Q: What does LDA give for SnSbBr (space group P3m1) (remark: doubtful)?
A: The density of states within about 0.2 eV of the Fermi level is 0.331 states/eV per atom.